Compound; Symmetry; System; Theory; Result
CrVO₃; #146; at the lattice parameters of TiVO₃; PBE; "mean nearest-neighbour distance 1.994 Å; average nearest-neighbor distance at the 6-coordinate Cr site 2.038 Å"
WO3; Pm-3m; +1.6% uniaxial strain along [001], other dimensions held; LDA; "mean nearest-neighbour distance 1.901 Å; minimum distance from W to its nearest neighbors 1.893 Å; distance from W to its farthest first-shell neighbor 1.923 Å"